{"formula": "Zr2SeS2", "sg": "C2/m, #12", "xc": "r2SCAN", "optical reflectivity R at 450 nm [%]": 22, "optical reflectivity R at 550 nm [%]": 23, "optical reflectivity R at 633 nm [%]": 40, "optical reflectivity R at 650 nm [%]": 43}
{"formula": "IrSnP", "sg": "P2_1/c, #14", "xc": "r2SCAN", "optical reflectivity R at 450 nm [%]": 40, "optical reflectivity R at 550 nm [%]": 36, "optical reflectivity R at 633 nm [%]": 37, "optical reflectivity R at 650 nm [%]": 39}